{"formula": "Y3Ni2Zn9", "sg": "Immm", "xc": "r2SCAN+rVV10", "elastic shear modulus [GPa]": 36, "E-modulus [GPa]": 96}
{"formula": "Ba3Hf2O7", "sg": "I4/mmm", "xc": "r2SCANh", "computed smallest direct gap [eV]": 5.08, "computed energy gap including spin-orbit interaction [eV]": 4.99, "mass density [g/cm³]": 7.74, "decomposition energy ΔEd (compound minus competing phases) [meV/atom]": -1}
{"formula": "α-silver antimony sulfide", "sg": "C2/c", "xc": "r2SCAN+rVV10", "bulk modulus K [GPa]": 32}
{"formula": "NdCoSi2", "sg": "Cmcm", "xc": "phonons alone in r2SCAN, at 300 K", "electronic mean free path ℓ at room temperature from r²SCAN, with any spin–orbit coupling correction included [nm]": 4.2, "ρph(300 K) [μΩ cm]": 34.43}